{"compound": "(101)-oriented alpha-cristobalite SiO₂ with 4.9 Q3 Si-OH surface sites per nm²", "system": "band of the O-H stretch of weakly hydrogen-bonded OH bonded to Si (the lower in wavenumber of 2 such; one mode per cell) at the reacting site before the step O-H* + Hf(MeCp)2Me(OMe) → O-Hf(MeCp)2Me* + MeOH, computational cell 1.6 nm² in area", "method": "rev-vdW-DF2", "remark": "such values missed their lab check in r2SCAN+rVV10", "harmonic wavenumber [cm-1]": 3540}